DFT results

rev-vdW-DF2 gives an ordered monolayer of the thiol C2H6S (R-SH → RS* + ½ H2, R = ethyl) on pristine (111) facet of Ir (5.24 molecules per nm², 1 per cell) a mean count of surface attachment bonds of 3 per molecule and a mean bond length between adsorbate S and surface Ir of 2.56 Å. rev-vdW-DF2 gives an ordered monolayer of the carboxylic acid C13H10O2 (R-COOH → RCOO* + ½ H2, R = biphenyl-4-yl) on pristine (111) facet of Pt (3.75 molecules per nm², 1 per cell) a mean count of surface attachment bonds of 2 per molecule and a mean bond length between adsorbate O and surface Pt of 2.11 Å. rev-vdW-DF2 predicts that an ordered monolayer of the thiol C2H6S (R-SH → RS* + H*, R = ethyl, H* on a surface anion) on bare (10-10) surface of GaN (3.04 molecules per nm², 1 per cell) has a mean count of surface attachment bonds of 1 per molecule and an adsorbate–substrate bond distance r(S–Ga) of 2.25 Å. rev-vdW-DF2 predicts that an ordered monolayer of the sulfonic acid C6H6O3S (R-SO3H → RSO3* + H*, R = phenyl, H* on a surface anion) on clean rutile SnO2(110) (2.33 molecules per nm², 1 per cell) (remark: sensitive to the slab's thickness) has a mean count of surface attachment bonds of 2 per molecule and a mean bond length between adsorbate O and surface Sn of 2.19 Å.